HfTi4N5 (Immm) by SevenNet-0 (machine-learned potential) (remark: without LO-TO splitting) → highest phonon wavenumber at q = 0 (without LO–TO splitting) 563 cm-1
SnGeSeTe (R3m) by GGA-PBE (remark: without LO-TO splitting) → highest phonon wavenumber at q = 0 (without LO–TO splitting) 166 cm-1